First-principles data

With LAK + Landauer transport, we obtain for N interstitial at the asymmetric Σ75 (3 -4 0)/(2 -11 10) grain boundary in bcc Mo (52.2°) (stability rank 76 (of 147 sites, from the most stable down) by ML interatomic potential, 0.67 solute atoms per nm² of area) (remark: the same calculation in r2SCAN missed its lab check on pure metals' clean boundaries) a change in specific resistance relative to the clean grain boundary of 0.019 fΩ m², an ASR (area-specific resistance) of 1.02 fΩ m², a 1 − T̄ for electrons incident from the (3 -4 0) grain (T̄ = mean transmission probability) of 54.0 %, a 1 − T̄ for electrons incident from the (2 -11 10) grain (T̄ = mean transmission probability) of 53.3 % and a Landauer–Büttiker conductance per unit area of 0.5270 ×10¹⁵ S/m².
With r²SCAN + Landauer transport, we obtain for the Cl-decorated (10-11)[1-210] symmetric tilt grain boundary in hcp Ru (taking the place of ruthenium atoms, 7.6 solute atoms per square nanometre) (remark: this method missed its lab check on pure metals' clean boundaries; the solute changed the boundary's structure; may not be converged) a change in specific resistance relative to the clean grain boundary of 0.45 fΩ m², an ASR (area-specific resistance) of 0.734 fΩ m², a mean electron reflectivity of 54.4 % and a Landauer–Büttiker conductance per unit area of 0.7406 ×10¹⁵ S/m².